At the PBEsol on HSE06 geometries level, the (F<sub>O</sub>–Si<sub>Hf</sub>) defect complex in polar orthorhombic HfO<sub>2</sub> (space group Pca2<sub>1</sub>) (charge 0, spin 1/2, on the O site with 3 Hf at a mean 2.10 Å, about C1 symmetry, nucleus: Hf with 7 O at 2.02 to 2.26 Å, 3.39 Å from the atom with the most spin) (remark: this charge is never the stable one; the electron may be partly the host's own; the isotropic part lacks core polarization) shows an A<sub>iso</sub>(¹⁷⁷Hf) of 17.7 MHz and a ¹⁷⁷Hf anisotropic hyperfine parameter b (A∥ = a + 2b) of 1.07 MHz.